First-principles data

1. low-density a-InGaZnO<sub>4</sub> (ρ = 4.75 g/cm³), O atom (bonded to 2 In and 1 Ga at 1.84 to 2.14 Å), defect-free, quenched sample 2: r²SCAN (remark: such values missed their lab check; a learned potential made the glass) ¹⁷O C_Q 4.25 MHz, electric field gradient asymmetry parameter 0.56
2. amorphous In-Ga-Zn oxide (In:Ga:Zn = 2:1:1), O atom (bonded to 1 Ga and 2 Zn; 3.04 Å from the defect) at an O vacancy holding two H (charge +2; as one H on metal and a hydroxyl; the missing O was bonded to 2 Ga and 1 Zn; nearest metals Ga at 1.8 Å, Ga at 1.9 Å, Zn at 2.1 Å, Ga at 2.5 Å and Ga at 3.7 Å): LAK on r²SCAN geometries (remark: such values missed their lab check; a learned potential made the glass) ¹⁷O C_Q 5.03 MHz
3. amorphous In2O3, O atom (of a hydroxyl; neighbours In at 2.31 Å (which has 6 O), In at 2.32 Å (6 O), In at 2.49 Å (6 O); H at 0.970 Å; 0.97 Å from the defect) at interstitial H (charge -1; as a hydroxyl; nearest metals In at 2.6 Å, In at 2.7 Å, In at 2.7 Å, In at 2.8 Å and In at 2.9 Å): HSE06 on r²SCAN geometries (remark: such values missed their lab check; a learned potential made the glass; it may ionize in a larger cell; metals trap two of the electrons, and in HSE06 such forms are almost never as stable as charge +1) ¹⁷O C_Q -6.09 MHz, electric field gradient asymmetry parameter 0.08
4. amorphous-phase Ga<sub>2</sub>O<sub>3</sub>, O atom (bonded to 3 Ga at 1.87 to 1.89 Å), defect-free, quenched sample 1: LAK on r²SCAN geometries (remark: such values missed their lab check; a learned potential made the glass) ¹⁷O C_Q 5.93 MHz